Crystal	Space group	Functional	Remark	Relative energy vs. P2/c ordering [meV atom⁻¹]
triclinic NbInO4	P-1, no. 2	BEEF-vdW	doubtful: it includes the strain energy of another functional's geometry	76.18
triclinic TaVS4	P-1, no. 2	r2SCAN+SOC	doubtful: it includes the strain energy of another functional's geometry	-1.327
orthorhombic Sn3GeTe4	Fmmm, no. 69	TPSSh	doubtful: it includes the strain energy of another functional's geometry	0.68
orthorhombic TaInO4	P21212, no. 18	WC	doubtful: it includes the strain energy of another functional's geometry	70.63
In4HgTe3	Pmmm	GGA-PBEsol	doubtful	19.48